{"formula": "CsCl-type TiRu", "case": "-2.4% (001) biaxial strain", "xc": "DFT-PBE", "remark": "without LO-TO splitting", "highest phonon wavenumber at q = 0 (without LO–TO splitting) [cm⁻¹]": 237}
{"formula": "As4Se3S3", "case": "sheet", "xc": "DFT-PBE", "remark": "doubtful", "E_vac − E_VBM [eV]": 5.33}